Simulation summary

AgVMoO5(TeO3) [P2_1/c, no. 14] by r²SCAN → theoretical density 4.56 g cm⁻³, cohesive energy 4.87 eV/atom
α-NaFeO2-type SrHfN2 [R-3m] by r²SCAN → theoretical density 8.57 g cm⁻³, cohesive energy 6.06 eV/atom
CuNb2O6 [Pbcn] by r²SCAN → theoretical density 5.62 g cm⁻³, energy above the lowest-energy combination of other phases 6 meV per atom, cohesive energy 6.17 eV/atom [measured: CuNb2O6 (phase not stated): density 5.6 g/cm³]
In25Se24 [P-31m, no. 162] by r2SCAN+rVV10 → theoretical density 5.18 g cm⁻³, energy above the lowest-energy combination of other phases 47 meV per atom, cohesive energy 3.27 eV/atom, Fermi-level density of states 0.13 per eV per atom
PtTi15O32 [Fmmm, no. 69] by r²SCAN → theoretical density 4.72 g cm⁻³, energy above the lowest-energy combination of other phases 15 meV per atom, cohesive energy 6.62 eV/atom
Cr2ZrO8 [Pmn2_1, no. 31] by r²SCAN → theoretical density 2.81 g cm⁻³, energy above the lowest-energy combination of other phases -26 meV per atom, cohesive energy 5.48 eV/atom
Hf2Zr2TiC3N2 [C2/m, no. 12] by GGA-PBEsol → theoretical density 9.26 g cm⁻³, energy above the lowest-energy combination of other phases 41 meV per atom, Fermi-level density of states 0.24 per eV per atom
Lu2HfS5 [Cmcm, no. 63] by r²SCAN → theoretical density 5.59 g cm⁻³, energy above the lowest-energy combination of other phases 75 meV per atom, cohesive energy 5.78 eV/atom
AgCdBeBS4 [I-4] by r2SCAN+rVV10 → theoretical density 4.40 g cm⁻³, energy above the lowest-energy combination of other phases 18 meV per atom, cohesive energy 4.04 eV/atom
BeWN2 [P6_3mc, no. 186] by r²SCAN → theoretical density 10.34 g cm⁻³, energy above the lowest-energy combination of other phases -95 meV per atom, cohesive energy 6.25 eV/atom
Ag3MgAlSiO6 [P-6c2] by r²SCAN → theoretical density 6.23 g cm⁻³, energy above the lowest-energy combination of other phases 28 meV per atom, cohesive energy 4.98 eV/atom
Ti5Os2O2 [P4/mmm] by r²SCAN → theoretical density 9.51 g cm⁻³, energy above the lowest-energy combination of other phases 30 meV per atom, cohesive energy 6.65 eV/atom, Fermi-level density of states 0.20 per eV per atom